[rVV10] Sn2Ge6Se7Te (Pm), neutral Ge vacancy (site 5 of 6), 32-atom cell (remark: doubtful: the cells may differ in a second way, such as a distortion that only some of them made, so their differences needn't come from the stated change): theoretical E_LUMO − E_HOMO = 0.000 eV
[r²SCAN+D3(BJ)] Y2VO5 (C2/c, monoclinic), P_V defect, 1 of 4 replaced: theoretical largest energy gap near the Fermi level = 2.700 eV, theoretical E_LUMO − E_HOMO = 0.000 eV